First-principles data

With HSE06, we obtain for Lu on Hf's site in HfO2 in Pca21 (charge +1, spin 1, about C1 symmetry, nucleus: O with 2 Hf at 2.02 to 2.13 Å and 1 Lu at 2.39 Å, 2.96 Å from the atom with the most spin) (remark: a lower, rearranged state exists; the electron may be partly the host's own) an isotropic ¹⁷O HFCC of -21.1 MHz, a ¹⁷O anisotropic hfi parameter (A∥ − a)/2 of -31.6 MHz, a CQ(¹⁷O) of -6.64 MHz, a quadrupolar asymmetry parameter ηQ of 0.42, a ∫(ρ↑ − ρ↓) dV over the atom's Voronoi cell of 0.397 electrons and a PAW-sphere s spin population of the atom of 0.008 electrons.

Calculations on a ruthenium interstitial in alpha-Al₂O₃ (charge 0, spin 1, about S6 symmetry, nucleus: O with 4 Al at 1.86 to 1.98 Å, 4.68 Å from the atom with the most spin, mean of 6 alike) with r2SCAN on HSE06 geometries (remark: the ground state is unsure; in a test radical the isotropic part was over 25% off the all-electron value) yield an isotropic ¹⁷O HFCC of -1.93 MHz and a ¹⁷O anisotropic hfi parameter (A∥ − a)/2 of -0.24 MHz.